ε-ZrH2 (space group I4/mmm), N substituting for H, 1 in 32 by DFT (LDA) => density of states within about 0.4 eV of the Fermi level 0.307 states/eV per atom
MgSc2Ga2 (space group P4/mbm), (100) surface, 7.2 Å film by MACE-MPA-0 (machine-learned potential) => surface energy 1.4 J/m²